DFT results

Within r2SCAN+rVV10, 2,2,6,6-tetramethyl-3,5-heptanedione (enol) adsorbed on amorphous SiO2 with 4.1 OH per nm² (1.45 nm² cell) (remark: not checked against measurements; one patch of a glass that a learned potential made; the slab has a lower form) is found to have a molecular adsorption energy, E(surface + molecule) − E(surface) − E(molecule) of -1.26 eV.